Calculated properties

With HSE06 hybrid DFT, we obtain for Cu on Ge's site in diamond-cubic Ge (Fd-3m) (net spin 2 μB at charge -1 and 1 μB at charge -2) (remark: the spin is unsure) a mass-weighted structural difference ΔQ = (Σ mi ΔR_i²)^½ between charge states -1 and -2 of 2.12 amu^½ Å and a largest single-atom relaxation between charge states -1 and -2 of 0.08 Å.